DFT results

rev-vdW-DF2 predicts that an ordered monolayer of the sulfonic acid C12H26O3S (R-SO3H → RSO3* + ½ H2, R = dodecyl) on (111) face of bare iridium (5.24 molecules/nm², 1 per cell) (remark: not checked against measurements; a thicker slab probably binds a little more strongly) has an average reaction energy per adsorbate (uncoated surface and gas as reference, negative = favourable) of -1.69 eV and a grafting energy per unit area from the vapour onto the ungrafted surface (negative = favourable) of -8.8 eV/nm².

BEEF-vdW on rev-vdW-DF2 geometries predicts that an ordered monolayer of the thiol C11H25NS (R-SH → RS* + H*, R = 11-aminoundecyl, H* on a surface anion) on clean anatase TiO2(101) surface (3.45 molecules/nm², 2 per cell) (remark: not checked against measurements; protons moved, so the layer isn't quite the equation's product) has an average reaction energy per adsorbate (uncoated surface and gas as reference, negative = favourable) of -1.27 eV.

r²SCAN+rVV10 on rev-vdW-DF2 geometries predicts that an ordered monolayer of the aminosilane C10H16F9NSi (O-H* + R-SiMe2(NMe2) → O-SiMe2R* + HNMe2, R = 1H,1H,2H,2H-perfluorohexyl) on 4H-SiC(0001), with one OH on each top Si atom (2.04 molecules per nm², 1 per cell) (remark: not checked against measurements; on the hexagonally stacked one of this polytype's two terraces) has an average reaction energy per adsorbate (uncoated surface and gas as reference, negative = favourable) of -0.88 eV.

r²SCAN+rVV10 on rev-vdW-DF2 geometries gives an ordered monolayer of the sulfonic acid C8H18O3S (R-SO3H → RSO3* + ½ H2, R = octyl) on pristine TiN(100) (3.74 molecules/nm², 1 per cell) (remark: not checked against measurements) an average reaction energy per adsorbate (uncoated surface and gas as reference, negative = favourable) of -3.53 eV and a work function of the bare surface of 2.79 eV.

BEEF-vdW on rev-vdW-DF2 geometries predicts that an ordered monolayer of the amine C12H27N (R-NH2 → RNH2*, R = dodecyl) on clean rutile SnO2(110) (4.66 molecules/nm², 2 per cell) (remark: not checked against measurements; sensitive to the slab's thickness; not every molecule is bonded to the surface) has an average reaction energy per adsorbate (uncoated surface and gas as reference, negative = favourable) of -1.71 eV.

BEEF-vdW on rev-vdW-DF2 geometries gives an ordered monolayer of the amine C18H39N (R-NH2 → RNH2*, R = octadecyl) on (110) face of bare copper (3.72 molecules/nm², 1 per cell) (remark: not checked against measurements; a thicker slab binds a little more weakly) an average reaction energy per adsorbate (uncoated surface and gas as reference, negative = favourable) of -1.68 eV.

optB88-vdW on rev-vdW-DF2 geometries gives an ordered monolayer of the thiol C8H18S (R-SH → RS* + H*, R = octyl, H* on a surface anion) on bare β-Ga2O3(010) (2.91 molecules per nm², 2 per cell) (remark: not checked against measurements; the uncoated surface has a lower, rebuilt form) an average reaction energy per adsorbate (uncoated surface and gas as reference, negative = favourable) of -3.11 eV.

r²SCAN+rVV10 on rev-vdW-DF2 geometries gives an ordered monolayer of the phosphonic acid C10H6F17O3P (R-PO(OH)2 → RPO3H* + ½ H2, R = 1H,1H,2H,2H-perfluorodecyl) on bare Ni(111) (2.75 molecules per nm², 1 per cell) (remark: not checked against measurements) an average reaction energy per adsorbate (uncoated surface and gas as reference, negative = favourable) of -2.36 eV and a work function of the bare surface of 5.01 eV.